First-principles data

At the ωB97X-D3(BJ) level, gaseous MoBr2(CO)3 (name: dibromotricarbonylmolybdenum) (remark: a ground state's spin is unsure) shows a maximum Br-Mo-C angle of 152 °, a minimum C-Mo-C angle of 77 ° and a largest angle subtended at Mo by two C atoms of 101 °.